{"compound": "monoclinic Sr₃Au₄As₂", "space_group": "C2/m", "method": "r2SCAN+rVV10", "nearest-neighbour Au–As distance [Å]": 2.58, "nearest-neighbour Sr–Au distance [Å]": 3.28, "nearest-neighbour Sr–As distance [Å]": 3.30}
{"compound": "rhombohedral Cs₂TlAl₃F₁₂", "space_group": "R3̄m", "method": "r²SCAN", "nearest-neighbour Al–F distance [Å]": 1.75, "nearest-neighbour Tl–F distance [Å]": 2.71, "nearest-neighbour Cs–F distance [Å]": 3.01}
{"compound": "monoclinic Sr₄BiPI₂", "space_group": "P2/m", "method": "r2SCAN+rVV10", "nearest-neighbour Sr–P distance [Å]": 3.04, "nearest-neighbour Sr–Bi distance [Å]": 3.22, "nearest-neighbour Sr–I distance [Å]": 3.49}
{"compound": "tetragonal Sr₄Ag₂N", "space_group": "I4/mmm", "method": "r²SCAN", "nearest-neighbour Sr–N distance [Å]": 2.58, "nearest-neighbour Sr–Ag distance [Å]": 3.23}
{"compound": "ScAl2", "space_group": "P63/mmc", "method": "r²SCAN", "closest Al–Al contact distance [Å]": 2.60, "nearest-neighbour Sc–Al distance [Å]": 3.11}
{"compound": "Ag2MgTiSe4", "space_group": "I-4", "method": "r2SCAN+rVV10", "nearest-neighbour Ti–Se distance [Å]": 2.40, "nearest-neighbour Mg–Se distance [Å]": 2.56, "nearest-neighbour Ag–Se distance [Å]": 2.63}
{"compound": "Ag2TiV2Te6", "space_group": "C2/m", "method": "r2SCAN+rVV10", "nearest-neighbour V–Te distance [Å]": 2.71, "nearest-neighbour Ti–Te distance [Å]": 2.76, "nearest-neighbour Ag–Te distance [Å]": 2.92}
{"compound": "tetragonal CaMgGeCl₆", "space_group": "P4₂nm", "method": "r2SCAN+rVV10", "nearest-neighbour Mg–Cl distance [Å]": 2.50, "nearest-neighbour Ge–Cl distance [Å]": 2.65, "nearest-neighbour Ca–Cl distance [Å]": 2.71}
{"compound": "orthorhombic YPd₆Cu₆", "space_group": "Immm", "method": "r²SCAN", "closest Cu–Cu contact distance [Å]": 2.47, "nearest-neighbour Pd–Cu distance [Å]": 2.57, "nearest-neighbour Y–Pd distance [Å]": 2.93}
{"compound": "orthorhombic HfMn₄B₂", "space_group": "Cmmm", "method": "r²SCAN", "closest B–B contact distance [Å]": 1.78, "nearest-neighbour Mn–B distance [Å]": 2.22, "nearest-neighbour Hf–B distance [Å]": 2.62}
{"compound": "La2Ru2CP2", "space_group": "C2/m", "method": "r²SCAN", "nearest-neighbour Ru–C distance [Å]": 1.90, "nearest-neighbour Ru–P distance [Å]": 2.35, "nearest-neighbour La–C distance [Å]": 2.77}
{"compound": "tetragonal CaSc₄Pd₅", "space_group": "P4/mmm", "method": "r²SCAN", "nearest-neighbour Sc–Pd distance [Å]": 2.76, "nearest-neighbour Ca–Pd distance [Å]": 3.15}
{"compound": "rhombohedral Zn₃Ga₂Se₆", "space_group": "R3", "method": "r²SCAN", "nearest-neighbour Zn–Se distance [Å]": 2.37, "nearest-neighbour Ga–Se distance [Å]": 2.42}
{"compound": "monoclinic AgPtF₆", "space_group": "C2/m", "method": "r²SCAN", "nearest-neighbour Pt–F distance [Å]": 1.93, "nearest-neighbour Ag–F distance [Å]": 2.15}
{"compound": "monoclinic CsRb₂UCl₆", "space_group": "P2₁/c", "method": "r2SCAN+U", "nearest-neighbour U–Cl distance [Å]": 2.76, "nearest-neighbour Rb–Cl distance [Å]": 3.29, "nearest-neighbour Cs–Cl distance [Å]": 3.33}
{"compound": "tetragonal BaNbAs", "space_group": "P4/nmm", "method": "r2SCAN+rVV10", "nearest-neighbour Nb–As distance [Å]": 2.70, "nearest-neighbour Ba–As distance [Å]": 3.25}
{"compound": "tetragonal La₂Co₃NiP₄", "space_group": "P4̄m2", "method": "r²SCAN", "nearest-neighbour Co–P distance [Å]": 2.25, "nearest-neighbour Ni–P distance [Å]": 2.37, "nearest-neighbour La–P distance [Å]": 3.04}
{"compound": "orthorhombic Ca₂AuGa₃", "space_group": "Fmmm", "method": "r²SCAN", "closest Ga–Ga contact distance [Å]": 2.56, "nearest-neighbour Au–Ga distance [Å]": 2.60, "nearest-neighbour Ca–Ga distance [Å]": 3.16, "nearest-neighbour Ca–Au distance [Å]": 3.17}
{"compound": "trigonal LiMnScF₆", "space_group": "P3̄1c", "method": "r2SCAN+U", "nearest-neighbour Li–F distance [Å]": 2.02, "nearest-neighbour Sc–F distance [Å]": 2.02, "nearest-neighbour Mn–F distance [Å]": 2.14}
{"compound": "orthorhombic Y₅ZrPt₆", "space_group": "Immm", "method": "r²SCAN", "nearest-neighbour Zr–Pt distance [Å]": 2.80, "nearest-neighbour Y–Pt distance [Å]": 2.92}
{"compound": "orthorhombic Ba₂Zn₃", "space_group": "Immm", "method": "r²SCAN", "closest Zn–Zn contact distance [Å]": 2.51, "nearest-neighbour Ba–Zn distance [Å]": 3.47}
{"compound": "Au4ZnAl2", "space_group": "Pbam", "method": "r²SCAN", "nearest-neighbour Au–Al distance [Å]": 2.52, "nearest-neighbour Au–Zn distance [Å]": 2.59}
{"compound": "monoclinic K₃PmSm₂Se₆", "space_group": "C2/m", "method": "r2SCAN+rVV10", "nearest-neighbour Sm–Se distance [Å]": 2.93, "nearest-neighbour Pm–Se distance [Å]": 2.95, "nearest-neighbour K–Se distance [Å]": 3.28}
{"compound": "monoclinic La₂ScAl", "space_group": "P2₁/m", "method": "r²SCAN", "nearest-neighbour Sc–Al distance [Å]": 3.06, "nearest-neighbour La–Al distance [Å]": 3.17}